DFT results

According to HSE03, A15 AuV₃ has a bulk modulus of 214 GPa.
At the WC level, CuK₂ [P6/mmm, hexagonal] shows a volume of 34 Å³ per atom.